First-principles data

* CdHgAsI (No. 160), (11-20) slab, 9.2 Å film: LDA CBM depth below vacuum 4.45 eV
* barium silver arsenide BaAg2As2 (No. 139), (100) slab, 4.5 Å film: PBEsol (remark: doubtful) DOS near E_F (about ±0.2 eV) 0.254 states/eV per atom
* intermetallic NiAg2 (No. 69): PBEsol (remark: doubtful) DOS near E_F (about ±0.4 eV) 0.781 states/eV per atom
* Pb3SnSeTe3 (No. 123): PBE lowest ω_opt(Γ) (< 0 if imaginary) -45.68 cm-1
* ordered Cd0.5Zn0.5Te (No. 160), (11-20) slab, 6.6 Å film: PBEsol average nearest-neighbor distance ⟨d_NN⟩ 2.636 angstrom, distance between the top and bottom atomic planes of the slab 4.964 angstrom, shortest interatomic contact 2.573 angstrom
* TaNbN2 (P-6m2): TPSS DOS near E_F (about ±0.4 eV) 0.181 states/eV per atom
* LiF2H (No. 166), under -2% of biaxial strain in the (0001) plane (on the ordered crystal's own axes): PBE lattice parameter a 2.970 angstrom, lattice parameter c 13.33 angstrom; vs lab value: unstrained LiF2H (CsCl2I type, R-3m): a = 3.003, c = 13.186 Å
* Na2ClF (No. 123), (110) slab, 5.3 Å film: SevenNet-0 (machine-learned potential) surface energy σ 0.11 J/m2
* Al2In2Sb3As (Cmm2): MACE-MPA-0 (machine-learned potential) VRH shear modulus G 21.36 GPa, Young's modulus E in the Hill approximation 55.84 GPa, energy relative to the composition-weighted average of In4Sb3As and Al4Sb3As in their P-43m forms 7.245 meV/atom, Hill-averaged Poisson ratio 0.307, empirical Vickers hardness estimate 3.226 GPa, longitudinal acoustic velocity (polycrystalline average) 3.986 km/s
* xenotime-type scandium phosphate, (110) slab, 7.1 Å film: PBE surface energy σ 0.76 J/m2
* intermetallic MgAl2 (No. 164), (10-11) slab, 10.1 Å film: PET-MAD-S 1.6 (machine-learned potential) surface energy σ 0.77 J/m2
* ordered ZrSnS2.5Se1.5 (No. 6): PET-OMAD-S+D3(BJ) (machine-learned potential) VRH shear modulus G 24.73 GPa, Young's modulus E in the Hill approximation 62.43 GPa
* Cd12Se9Te2S (No. 8): PBEsol energy relative to the composition-weighted average of Cd4Se3Te and Cd4Se3S in their Cm forms -2.769 meV/atom
* SRO (No. 62), (001) slab, 11.1 Å film: PBE DOS near E_F (about ±0.2 eV) 1.010 states/eV per atom
* β-yttrium disilicate, (110) slab, 5.4 Å film: PBE0@PBE calculated energy band gap 6.13 eV
* W2MoS3Se3, 2D slab: r2SCAN (remark: doubtful) E_vac − E_VBM 5.53 eV
* HfNbCN (R3m), (11-20) surface, 8.0 Å film: PBE surface energy σ 2.88 J/m2
* ordered Sc0.6In0.4N (No. 71): LDA formation energy -1.35 eV atom⁻¹
* titanium molybdenum carbide TiMo3C4 (No. 187): PBEsol magnetization M 0.09 μB/atom
* tantalum tin telluride TaSnTe4 (No. 10), 2D slab, 1 layer: revPBE electron work function 4.87 eV
* Ga2Al2SiO8 (No. 12), neutral vacancy on the Al sublattice, 26-atom cell, from the pure elements: PBE+D3 (remark: doubtful: it includes the strain energy of another functional's geometry) E_f 12.50 eV
* ordered In0.625Ga0.375N (No. 81): PBE+D3(BJ) (remark: doubtful: the gap is so narrow that the bands may be crossed or inverted) calculated energy band gap 0.12 eV
* Si2CGe (No. 25), B dopant on a Si site (next to 2 Ge and 2 Si), 1 in 16: r2SCAN substitutional energy -0.68 eV
* TiGeO4 (Cmmm), neutral O vacancy (next to 2 Ge and 1 Ti), 24-atom cell, from the pure elements: PBE E_f 4.00 eV